Computed values

Compound  Case  Theory  Remark  Result
α-quartz SiO2(0001) with 9.7 geminal silanols per nm², after 9.7 exchanges per nm² of OH for F  one impact of a neutral 50 eV Ar atom, incident along the normal, aimed at a point 0.1 Å from the highest Si atom, on a line that passes 0.91 Å from F 1.3 Å above the top and 0.10 Å from Si at the top, slab at 0 K, depths below the host's highest atom, negative above it  r2SCAN molecular dynamics  one trajectory, not a mean  projectile dNN (t = 25.9 fs) 1.55 Å; projectile dNN (t = 38 fs) 2.16 Å; projectile dNN (t = 66.5 fs) 1.99 Å; projectile dNN (t = 137.9 fs) 2.96 Å; projectile dNN (t = 200.6 fs) 3.33 Å; projectile dNN (t = 264.7 fs) 3.55 Å
Si(111) functionalized with CH3 at one per top Si atom  one impact of a neutral 25 eV Ar atom, normal incidence (θ = 0°), target point 0.1 Å from the highest Si atom, passing 0.96 Å from H 2.3 Å above the top and 0.99 Å from H 2.3 Å above the top, slab held at 0 K, depth below the uppermost host atom (negative values above it)  r2SCAN molecular dynamics  one trajectory, not a mean  projectile dNN (t = 1.2 fs) 3.17 Å; projectile dNN (t = 7.1 fs) 2.56 Å; projectile dNN (t = 13.1 fs) 2.03 Å; projectile dNN (t = 19.8 fs) 1.73 Å; projectile dNN (t = 31.5 fs) 1.74 Å; projectile dNN (t = 72.1 fs) 2.44 Å
Mo(110) with 0.5 ML O in threefold hollows, (2×1)  one impact of a neutral 50 eV Ar atom, 75° from the surface normal, b = 1.74 Å from O (1.1 Å above the top) and b = 1.92 Å from O (1.1 Å above the top), T_slab = 0 K, depth below the uppermost host atom, negative above  r2SCAN molecular dynamics  one trajectory, not a mean  projectile dNN (t = 0.8 fs) 3.36 Å; projectile dNN (t = 5 fs) 2.98 Å; projectile dNN (t = 9.2 fs) 2.71 Å; projectile dNN (t = 13.4 fs) 2.58 Å; projectile dNN (t = 17.6 fs) 2.62 Å; projectile dNN (t = 21.8 fs) 2.82 Å
bare W(110)  one impact of a neutral 25 eV H atom, incident along the normal, on a line that passes 0.87 Å from W at the top and 0.84 Å from W 2.1 Å below the top, slab at 0 K, depths below the host's highest atom, negative above it  r2SCAN molecular dynamics  one trajectory, not a mean; leaves out the loss to the electrons, which may be larger  projectile dNN (t = 5.6 fs) 1.61 Å; projectile dNN (t = 6.5 fs) 1.58 Å; projectile dNN (t = 18.3 fs) 1.34 Å; projectile dNN (t = 31.6 fs) 1.25 Å; projectile dNN (t = 37.7 fs) 0.86 Å; projectile dNN (t = 43.8 fs) 1.32 Å